DFT results

- OsAl (Pm-3m), He trapped at a vacancy of Al, He next to 7 Al and 7 Os, one Os atom moved from its own site to a site of Al: r2SCAN meta-GGA d_min(He-Al) 2.46 Å, d_min(He-Os) 2.55 Å, He offset from the closest perfect-lattice Os position (a vacancy) 0.18 Å